formula & system & theory & remark & trap level Et(+1/0) above EV of monoclinic HfO2 [eV] & trap level Et(0/-1) above EV of monoclinic HfO2 [eV] \\
\hline
V_O–H pair near the monoclinic HfO2(001)/amorphous SiO2 heterointerface & distance to interface 1 = 0.7 Å, in m-HfO2 & HISS & one site in one model; a metastable level in HSE06; includes a wider rearrangement of the stack; its rebonding leaves an atom further out short of a bond; the same calculation in HSE06 missed its lab check & 5.66 & 5.34 \\